crystal  space group  method  result
potassium trivanadate  P2₁/m  r2SCAN meta-GGA  mean on site force constant (K) 25 N/m; mean on site force constant (V) 623 N/m; mean on site force constant (O) 260 N/m
La₃Ru  Pnma  r2SCAN meta-GGA  mean on site force constant (La) 56 N/m; mean on site force constant (Ru) 36 N/m
iron diboride  Pnma  r2SCAN meta-GGA  mean on site force constant (Fe) 426 N/m; mean on site force constant (B) 235 N/m
NH4Co(HCO2)Cl2  C2/c  r2SCAN+U+rVV10  mean on site force constant (N) 1022 N/m; mean on site force constant (H) 249 N/m; mean on site force constant (Co) 135 N/m; mean on site force constant (C) 920 N/m; mean on site force constant (O) 424 N/m; mean on site force constant (Cl) 69 N/m
NiSbSe  P2₁3  r2SCAN meta-GGA  mean on site force constant (Ni) 120 N/m; mean on site force constant (Sb) 132 N/m; mean on site force constant (Se) 116 N/m
Ba₂Pt₃O₈  R-3m  r2SCAN meta-GGA  mean on site force constant (Ba) 124 N/m; mean on site force constant (Pt) 616 N/m; mean on site force constant (O) 220 N/m
AgCu₄F₇  Imm2  r2SCAN meta-GGA  mean on site force constant (Ag) 32 N/m; mean on site force constant (Cu) 199 N/m; mean on site force constant (F) 106 N/m
LaAuSb  P6₃/mmc  r2SCAN+rVV10  mean on site force constant (La) 103 N/m; mean on site force constant (Au) 72 N/m; mean on site force constant (Sb) 107 N/m